Simulation summary

[rev-vdW-DF2//r2SCAN+rVV10] a-MoO3 surface (4.1 OH nm⁻²) representing the native oxide of molybdenum, tricarbonyl(trimethylenemethane)ruthenium adsorbed on a full inhibitor layer of bis(dimethylamino)dimethylsilane (bound by SiMe2(NMe2)2 + H* → SiC4H12N* + C2H7N; 2.0 per nm²), less one molecule per cell,, cell footprint 1.46 nm² (remark: not checked against measurements; one patch of a glass that a learned potential made; the reference layer relaxed to a lower form): energy of molecular adsorption, with negative values meaning bound = -0.77 eV
[ωB97M-V//r2SCAN+rVV10] (101) surface of α-cristobalite SiO2 with 4.9 single Si-OH groups per nm², tetrakis(ethylmethylamido)hafnium adsorbed, cell footprint 1.63 nm² (remark: not checked against measurements): energy of molecular adsorption, with negative values meaning bound = -1.12 eV
[rev-vdW-DF2//r2SCAN+rVV10] clean (110) surface of tungsten, tetrakis(ethylmethylamido)hafnium adsorbed on a full inhibitor layer of butanethiol (bound by BuSH → C4H9S* + ½ H2; 6.1 per nm²), less one molecule per cell,, cell footprint 1.48 nm² (remark: not checked against measurements; the reference layer relaxed to a lower form): energy of molecular adsorption, with negative values meaning bound = -0.62 eV
[optB88-vdW//r2SCAN+rVV10] non-crystalline HfO2 with 6.7 surface OH groups per square nanometer, trimethylindium adsorbed on a full inhibitor layer of aniline (bound by aniline + OH* → C6H6N* + H2O; 4.2 per nm²), cell footprint 1.19 nm² (remark: not checked against measurements; one patch of a glass that a learned potential made): energy of molecular adsorption, with negative values meaning bound = -0.74 eV
[rev-vdW-DF2//r2SCAN+rVV10] Mo(110) surface covered by half a monolayer of oxygen on triply coordinated sites in a (2×1) pattern, MoO2Cl2 adsorbed on a full inhibitor layer of aniline (bound by aniline → C6H6N* + ½ H2; 3.9 per nm²), less one molecule per cell,, cell footprint 1.82 nm² (remark: not checked against measurements): energy of molecular adsorption, with negative values meaning bound = -1.61 eV
[rev-vdW-DF2//r2SCAN+rVV10] clean (0001) surface of ruthenium, H2 adsorbed on a full inhibitor layer of 2,2,6,6-tetramethyl-3,5-heptanedione (enol) (bound by Hthd → C11H19O2* + ½ H2; 1.9 per nm²), cell footprint 1.57 nm² (remark: r2SCAN+rVV10 missed its lab check on layers' densities and losses): energy of molecular adsorption, with negative values meaning bound = -0.48 eV
[rev-vdW-DF2//r2SCAN+rVV10] clean (111) surface of iridium, HfCl4 adsorbed on a full inhibitor layer of butanethiol (bound by BuSH → C4H9S* + ½ H2; 5.7 per nm²), less one molecule per cell,, cell footprint 1.59 nm² (remark: not checked against measurements): energy of molecular adsorption, with negative values meaning bound = -0.64 eV
[RPBE//r2SCAN+rVV10] bare Cu(111), bis(2,4-dimethylpentadienyl)ruthenium adsorbed, 1.48 nm² cell (remark: not checked against measurements): energy of molecular adsorption, with negative values meaning bound = 0.65 eV